{"compound": "monoclinic N₂ScTi₂(1 0 1) surface", "space_group": "C2/m, monoclinic", "method": "r2SCAN", "work function φ [eV]": 2.82}